HSE06 ΔSCF on r2SCAN+rVV10 geometries gives an F atom (in C5HF6O2; bonded to C; F-C 1.33 Å; one of 3 alike) of reacted hexafluoroacetylacetone (enol) (split into C5HF6O2 (on Ga and O) and H (on O)) on clean β-Ga2O3(010) surface (adsorbed at a surface density of 0.73 × 10¹⁴ per cm²) (remark: not checked against measurements; the surface is metastable, as it has a lower form; other products may be lower) a F 1s chemical shift relative to F bonded to C in gas-phase Hhfac, mean over 3 alike atoms of -0.27 eV. PBEsol ΔSCF on r2SCAN+rVV10 geometries gives an F atom (bonded to 4 La of the surface) of reacted MoF6 (split into F5MoO (with O from the slab, on La) and F (on La)) on pristine (0001) facet of hexagonal-phase La2O3 (adsorbed at a surface density of 0.83 × 10¹⁴ per cm²) (remark: not checked against measurements; other products may be lower; a little less sure, as it converged slowly) a F 1s core-electron binding energy shift (ΔCEBE) relative to F bound to Mo in an isolated MoF6 molecule of -3.92 eV.